| Formula | Symmetry | System | Theory | Cohesion energy [eV atom⁻¹] | measured |
|---|---|---|---|---|---|
| Ag2CrO4 | Pnma | - | r²SCAN+rVV10 | 4.26 | - |
| zinc-blende GaN | F-43m | - | r²SCAN+rVV10 | 4.62 | GaN (P63mc): cohesive energy 4.48 eV per atom (printed per chemical bond, four bonds per atom pair) |
| Fe3Al2Si4 | Cmcm | - | r²SCAN+rVV10 | 4.88 | - |
| Heusler Co2TiAl | - | - | r²SCAN+rVV10 | 5.26 | - |
| Bi2WO6 | Pca2_1 | - | r²SCAN+rVV10 | 5.30 | - |
| LaRu4Sb12 | Im-3 | - | r2SCAN meta-GGA | 3.92 | - |
| HfAu2 | I4/mmm | using the r²SCAN-relaxed structure | RPA | 4.85 | - |
| cubic GeTe | Fm-3m | - | r2SCAN meta-GGA | 3.07 | GeTe (R3m): cohesive energy 589 kJ/mol (heats of formation) |
| RbBa2P5O15 | Pc | - | r2SCAN meta-GGA | 5.45 | - |
| spinel Co3O4 | - | - | r2SCAN meta-GGA | 4.98 | cohesive energy 3162 kJ/mol (298.15 K, atomisation enthalpy at 298 K) |
| spinel ZnGa2O4 | Fd-3m | - | r²SCAN+rVV10 | 4.80 | - |
| CsNO3 | P3_1 | - | r²SCAN+rVV10 | 3.96 | - |
| berndtite (SnS2) | P-3m1 | cell and ions relaxed in r2SCAN+rVV10 | RPA | 3.46 | cohesive energy 3.49 eV per atom (heats of formation) |
| SrB6 | Pm-3m | - | r²SCAN+rVV10 | 6.21 | - |
| orthorhombic SiS2 | - | cell and ions relaxed in r2SCAN+rVV10 | RPA | 4.09 | cohesive energy 4.21 eV per atom (heats of formation) |
| Y2Mo4O15 | P21/c | - | r2SCAN meta-GGA | 6.10 | - |